First-principles data

Crystal; Symmetry; Case; Theory; Remark; Result
Fe2CoNi; P4/mmm; -1.5% biaxial strain in the (110) plane; EAM (force field); doubtful: it relaxed to a cell whose proportions differ from the given one's by over 8%; "strain energy Es 5.236 meV/atom; ⟨σ∥⟩ (tension positive) -5.066 GPa"
GaSc2N3; #63; +3% biaxial strain in the (100) plane; PBEsol; -; "strain energy Es 17.55 meV/atom; ⟨σ∥⟩ (tension positive) 7.636 GPa"
Sr3RuFe2O9; P-3m1; +0.5% biaxial strain in the (11-20) plane; PET-OMat-S (machine-learned potential); -; "strain energy Es 0.484 meV/atom; ⟨σ∥⟩ (tension positive) 1.231 GPa"
CsH; Pm-3m; +3% biaxial strain in the (111) plane; PET-OMAD-S (machine-learned potential); -; "strain energy Es 3.203 meV/atom; ⟨σ∥⟩ (tension positive) 0.637 GPa"
chalcopyrite CdSnP2; I-42d; +5.4% shear strain between [110] and [001]; PBEsol; -; "strain energy Es 9.415 meV/atom; shear stress τ 2.229 GPa"
In6AlSb7; #160; -0.75% uniaxial strain along [1-100]; SevenNet-0 (machine-learned potential); -; "strain energy Es 0.224 meV/atom; σ_uniaxial (tensile > 0) -0.270 GPa"
Cu2CdGeTe4; #82; -4.5% biaxial strain in the (001) plane; vdW-DF2; -; "strain energy Es 19.65 meV/atom; ⟨σ∥⟩ (tension positive) -2.246 GPa"
TiIr; P4/mmm; -0.8% uniaxial strain along [001]; PBEsol; doubtful; strain energy Es 1.099 meV/atom
Co6SiSb; #123; -1.5% uniaxial strain along [001]; PBEsol; -; "strain energy Es 1.552 meV/atom; σ_uniaxial (tensile > 0) -2.478 GPa"
Ti4Mo3; #12; +1.5% biaxial strain in the (100) plane; SevenNet-l3i5 (machine-learned potential); -; "strain energy Es 2.638 meV/atom; ⟨σ∥⟩ (tension positive) 1.691 GPa"
Y4RuNi3; #139; +1.5% biaxial strain in the (001) plane, other dimensions held; SevenNet-0 (machine-learned potential); -; "strain energy Es 5.906 meV/atom; ⟨σ∥⟩ (tension positive) 3.136 GPa"
LaMnNP; P4/nmm; +3% biaxial strain in the (001) plane; MACE-MPA-0 (machine-learned potential); -; "strain energy Es 17.33 meV/atom; ⟨σ∥⟩ (tension positive) 6.106 GPa"